Calculated properties

VTe2, two-dimensional crystal by DFT-HSE06 => conduction band minimum below the vacuum level 4.60 eV
orthorhombic SnCoCu2 (Cmcm) by SevenNet-0 (machine-learned potential) => enthalpy of formation 0.05 eV per atom
orthorhombic ordered Si0.5Ge0.5O2 (Pmma), (2,2) superlattice by PET-OMat-S (machine-learned potential) => mean atomic volume 19.2 Å³ per atom
TiNbC (P3m1) by DFT-PBE => density of states within about 0.4 eV of the Fermi energy 0.803 states/eV per atom
GeSb2Se4, sheet, two layers, parallel, Se over a deeper Se by DFT (LDA) => density of states within about 0.2 eV of the Fermi energy 0.102 states/eV per atom, bilayer E_bind per unit area 0.298 J m-2
tetragonal NbTaSrLi2O7 (P4/mmm), (2,2) superlattice by DFT-PBEsol => electron effective mass m* 0.41 m_e
monoclinic NiCoFe2B4 (Pm), (1,1) superlattice by DFT-PBE => enthalpy of formation -0.35 eV per atom
monoclinic CdPb3Se4 (C2/m) by GFN1-xTB (tight binding) => VRH shear modulus G 27.26 GPa, E_Hill 72.63 GPa, highest Gamma-point phonon wavenumber of the calculated cell 176.7 cm^-1, Poisson's ratio (Hill) 0.332, isotropic aggregate V_P 3.568 km s⁻¹, transverse sound velocity v_t of the polycrystalline aggregate 1.789 km s⁻¹
trigonal Sn2S2TeSe (P3m1), (2,2) superlattice by PBE+D3(BJ) => enthalpy of formation -0.34 eV per atom
tetragonal Ti4CN (I-4m2) by DFT-PBEsol => lattice parameter a 4.163 Å, c lattice constant 8.810 Å, ρ_calc 4.731 g/cm³, avg. NN distance r_NN 2.059 Å, average nearest-neighbor distance around Ti (CN = 3) 2.077 Å
BiScSe2Te, two-dimensional crystal by DFT (LDA) (remark: doubtful) => valence band maximum below the vacuum level 5.02 eV
La2SbO2 (I4/mmm) by MACE-MPA-0 (machine-learned potential) => mean atomic volume 22.9 Å³ per atom
PtTe, two-dimensional crystal, bilayer, 180° twist, Te on top of Te by DFT-r2SCAN => work function 4.71 eV
orthorhombic ordered Cd0.5Hg0.5As2 (P2221), (2,2) superlattice by PET-OMAD-S (machine-learned potential) => mean atomic volume 25.1 Å³ per atom
tetragonal Sn2NiFeTi2 (P-4m2), (1,1) superlattice by DFT-PBE => mean atomic volume 17.9 Å³ per atom
NaLiSe2 (P63/mmc) by PBE+D3(BJ) => electron effective mass m* 0.29 m_e
trigonal Au6Rb2P2IBr (P3m1), (2,2) superlattice by TPSS (remark: doubtful: the gap is so narrow that the bands may be crossed or inverted) => calculated bandgap 0.04 eV
tetragonal SnPbSeS (P4/mmm) by rSCAN => calculated bandgap 0.00 eV
rhombohedral Sn3HfS8 (R-3m) by HSE06@PBE => calculated bandgap 1.58 eV
Sn4SSe2Te (Pm) by DFT (LDA) => enthalpy of formation -0.39 eV per atom
VPO3, sheet, two layers, parallel, O over a deeper O by PBE+D3(BJ) (remark: doubtful: the run may have ended in a false, metastable or unconverged electronic or spin state) => largest local spin magnetic moment μ_spin 2.256 μB
trigonal PbAl2CaSi (P3m1) by DFT-PBE => lattice parameter a 4.344 Å, c lattice constant 7.484 Å, ρ_calc 4.470 g/cm³, avg. NN distance r_NN 2.699 Å, average nearest-neighbor distance around Ca (CN = 9) 3.277 Å
orthorhombic Re2V2ZrHf (Pmma), (2,2) superlattice by DFT-PBEsol => average nearest-neighbor distance around Zr (CN = 16) 3.073 Å
Zn6SSe5 (Cm) by DFT-PBE => orientationally averaged effective hole mass (harmonic average) 0.242 m_e